Computed values

[HSE06] NdPmBr3 [C2/m] (remark: 4f levels left out): calculated Eg = 0.95 eV
[r2SCAN+U] orthorhombic Na3NpO4 [Fmmm]: calculated Eg = 2.04 eV
[HSE06] rhombohedral YbBiBr6 [R3]: calculated Eg = 2.21 eV
[HSE06] monoclinic FeNiPt [Cc]: calculated Eg = 0.00 eV
[HSE06] monoclinic Ca3EuV4O12 [Pm]: calculated Eg = 0.00 eV
[HSE06] monoclinic Sc3Br7Cl [Cm]: calculated Eg = 0.00 eV
[HSE06] KTP-type KGa(PO4)F: calculated Eg = 6.46 eV
[HSE06] monoclinic Na3Sr2PaO6 [C2/m]: calculated Eg = 5.35 eV